DFT results

When monoclinic CsC$_6$HO$_4$Cl$_2$·2H$_2$O (space group P2$_1$/c) is calculated with r2SCAN+rVV10 shifted to the HSE06 gap, the computed absorption onset energy minus bandgap is 0.01 eV, the direct absorption edge (α = 10 μm⁻¹) is 2.21 eV, the α$_{dir}$(589 nm) is 2.5 per μm and the ideal solar conversion efficiency of a 0.5 micron thick PV cell without phonon-assisted absorption is 19.6 %.

When hexagonal EuPt$_4$B (space group P6/mmm) is calculated with r²SCAN, the unscreened plasma frequency is 3.51 eV, the Fermi velocity v$_F$ (rms) is 2.65 ×10⁵ m/s, the bulk resistivity × electron mean free path is 15.1 ×10⁻¹⁶ Ω m², the minimum plasma frequency is 3.00 eV, the maximum Drude plasma frequency is 4.37 eV and the resistivity scaling figure of merit ρλ for the best axis is 11.4 ×10⁻¹⁶ Ω m².

We ran r²SCAN on rhombohedral La$_6$RhIrPt$_2$ (space group R3) and found that its volume-specific absorption cross-section σ$_{abs}$/V of a small sphere in H₂O (400–700 nm) is 18 μm²/μm³ and its volume-specific absorption cross-section σ$_{abs}$/V of a small sphere in H₂O (700–1350 nm) is 6.4 μm²/μm³.

When CuAl2-type dimanganese boride is calculated with r²SCAN, the volume-specific absorption cross-section σ$_{abs}$/V of a small sphere in H₂O (400–700 nm) is 11 μm²/μm³ and the volume-specific absorption cross-section σ$_{abs}$/V of a small sphere in H₂O (700–1350 nm) is 3.5 μm²/μm³.

We ran r²SCAN on tetragonal HfPt$_6$Sn (space group P4/mmm) and found that its computed band-gap energy is 0.0 eV.

When LaTaRu2 (space group P4/mmm) is calculated with r²SCAN, the interband part of Im ε(ω) at a photon energy of 3 eV is 21 and the interband part of Im ε(ω) at a photon energy of 5 eV is 12.

We ran r²SCAN on tetragonal ScZr$_3$Rh$_{12}$ (space group P4/mmm) and found that its real dielectric function ε$_1$(633 nm) is -13 and its imaginary part of the dielectric constant at a wavelength of 633 nm is 23.

We ran r2SCAN+rVV10 on C22H24O6S2 (space group P-1) and found that its distance to the convex hull is 199 meV per atom, its energy of cohesion is 4.84 eV per atom and its mass density is 1.54 g/cm^3.

We ran r²SCAN on monoclinic Mg$_4$Ag$_3$Au$_2$ (space group C2/m) and found that its real dielectric function ε$_1$(633 nm) is -16 and its imaginary part of the dielectric constant at a wavelength of 633 nm is 13.

When Pt12AlSn3 (space group P4/mmm) is calculated with r²SCAN, the product of resistivity and electron mean free path along the least favourable axis is 90.3 ×10⁻¹⁶ Ω m².

When BaMgAgSn2 (space group I-4m2) is calculated with r²SCAN, the elastic stiffness C11 is 83.5 GPa, the elastic stiffness C12 is 23.4 GPa, the elastic stiffness C13 is 31.0 GPa, the elastic stiffness C33 is 82.3 GPa, the elastic stiffness C44 is 31.5 GPa and the elastic stiffness C66 is 23.4 GPa.

We ran r²SCAN on tetragonal CaNi$_2$GeP (space group I4mm) and found that its compression modulus is 108 GPa.